According to r2SCAN+rVV10, NaIrSe₂ (P6₃/mmc, hexagonal) has a mass density of 7.52 g cm⁻³, a formation energy with respect to competing phases of 27 meV/atom and a cohesive energy of 4.24 eV per atom. According to r2SCAN+rVV10, Ge3SeS5 (P31m) has a mass density of 4.14 g cm⁻³ and a cohesive energy of 3.62 eV per atom. At the r2SCAN+rVV10 level, ThMgRh₂ (Fm-3m, cubic) shows a mass density of 10.11 g cm⁻³, a formation energy with respect to competing phases of 82 meV/atom, a cohesive energy of 5.60 eV per atom and a D(E_F) of 0.49 per eV per atom. According to DFT-r2SCAN, Ir2S3 (Pbcn) has a mass density of 10.10 g cm⁻³, a formation energy with respect to competing phases of -18 meV/atom and a cohesive energy of 5.13 eV per atom. Experiment gives Ir2S3 (Pbcn) a density of 10.2 g/cm³ and a cohesive energy of 5.06 eV per atom. According to DFT-r2SCAN, NdRhSn (P-62m, hexagonal) has a mass density of 9.11 g cm⁻³, a formation energy with respect to competing phases of -59 meV/atom and a D(E_F) of 0.79 per eV per atom. At the r2SCAN+rVV10 level, PbThN₂ (R-3m, rhombohedral) shows a mass density of 10.67 g cm⁻³ and a cohesive energy of 5.59 eV per atom. At the DFT-r2SCAN level, Ba3CaMg5Bi6 (P31m) shows a mass density of 5.71 g cm⁻³, a formation energy with respect to competing phases of 21 meV/atom and a cohesive energy of 2.88 eV per atom. According to r2SCAN+rVV10, In₂AsP (I-42d, tetragonal) has a mass density of 5.21 g cm⁻³, a formation energy with respect to competing phases of 2 meV/atom and a cohesive energy of 3.33 eV per atom. At the DFT-r2SCAN level, RbKBi₂O₆ (P4/mmm, tetragonal) shows a mass density of 7.05 g cm⁻³, a formation energy with respect to competing phases of 79 meV/atom, a cohesive energy of 3.52 eV per atom and a D(E_F) of 0.42 per eV per atom. At the DFT-r2SCAN level, Cu3Al2 (P-3m1) shows a mass density of 5.82 g cm⁻³, a formation energy with respect to competing phases of 79 meV/atom, a cohesive energy of 3.93 eV per atom and a D(E_F) of 0.25 per eV per atom. Experiment gives Cu3Al2 (δ) a density of 6.25 g/cm³. At the rev-vdW-DF2 level, β-tin monosulfide shows a mass density of 5.18 g cm⁻³ and a formation energy with respect to competing phases of 11 meV/atom. Experimentally, SnS (herzenbergite, Pnma) has a density of 5.197 g/cm³ (calculated from X-ray cell). At the DFT-r2SCAN level, Ti₂WSi₆ (C222, orthorhombic) shows a mass density of 6.04 g cm⁻³, a formation energy with respect to competing phases of 4 meV/atom, a cohesive energy of 5.50 eV per atom and a D(E_F) of 0.25 per eV per atom. At the DFT-r2SCAN level, Li3MgUO4N (Cm) shows a mass density of 5.83 g cm⁻³, a formation energy with respect to competing phases of 38 meV/atom and a cohesive energy of 5.27 eV per atom. According to DFT-r2SCAN, ditantalum nitride (Ta₂N) (Pnnm, orthorhombic) has a mass density of 15.70 g cm⁻³, a cohesive energy of 7.90 eV per atom and a D(E_F) of 0.392 per eV per atom. Experimentally, Ta2N (P63/mmc) has a cohesive energy of 7.98 eV per atom (atomization enthalpy at 298 K, thermochemical cycle). Experimentally, Ta2N (hexagonal) has a density of 15.81 g/cm³. According to DFT-r2SCAN, Bi₂MgO₄ (P4₂/mbc, tetragonal) has a mass density of 7.44 g cm⁻³, a formation energy with respect to competing phases of 13 meV/atom and a cohesive energy of 4.26 eV per atom. According to DFT-r2SCAN, Ag₃SeS₂ (I-4m2, tetragonal) has a mass density of 5.49 g cm⁻³, a formation energy with respect to competing phases of 214 meV/atom, a cohesive energy of 2.72 eV per atom and a D(E_F) of 0.91 per eV per atom. At the DFT-r2SCAN level, Ta₃BC₂ (Cmcm, orthorhombic) shows a mass density of 14.25 g cm⁻³, a formation energy with respect to competing phases of 2 meV/atom, a cohesive energy of 8.30 eV per atom and a D(E_F) of 0.21 per eV per atom. According to r2SCAN+rVV10, arsenic telluride (As₂Te₃) (Pnn2, orthorhombic) has a mass density of 5.76 g cm⁻³, a formation energy with respect to competing phases of 29 meV/atom and a cohesive energy of 2.70 eV per atom. In the lab, As2Te3 (C2/m) shows a cohesive energy of 2.64 eV per atom (heats of formation). In the lab, As2Te3 (monoclinic, C2/m) shows a density of 6 g/cm³ (single crystal, 293 K). According to r2SCAN+rVV10, Al₅AsP₄ (Cmc2₁, orthorhombic) has a mass density of 2.65 g cm⁻³, a formation energy with respect to competing phases of 7 meV/atom and a cohesive energy of 4.29 eV per atom. According to DFT-r2SCAN, K2SrV4O12 (P4/nbm) has a mass density of 2.94 g cm⁻³, a formation energy with respect to competing phases of -4 meV/atom and a cohesive energy of 5.65 eV per atom. At the DFT-r2SCAN level, GeSi₆Se₁₂S₂ (I-4, tetragonal) shows a mass density of 2.24 g cm⁻³, a formation energy with respect to competing phases of 35 meV/atom and a cohesive energy of 3.74 eV per atom. According to r2SCAN+rVV10, barium iodate (Ba(IO₃)₂) (P2₁, monoclinic) has a mass density of 4.97 g cm⁻³ and a cohesive energy of 3.58 eV per atom. Experiment gives Ba(IO3)2 (C2/c) a density of 5.23 g/cm³ (293 K). At the r2SCAN+rVV10 level, Cs₂Nb(O₂)F₅ (Fmm2, orthorhombic) shows a mass density of 3.99 g cm⁻³, a formation energy with respect to competing phases of 75 meV/atom and a cohesive energy of 4.75 eV per atom. At the DFT-r2SCAN level, Sc₃Zr₅N₈ (R-3m, rhombohedral) shows a mass density of 6.18 g cm⁻³, a formation energy with respect to competing phases of 25 meV/atom, a cohesive energy of 6.96 eV per atom and a D(E_F) of 0.25 per eV per atom.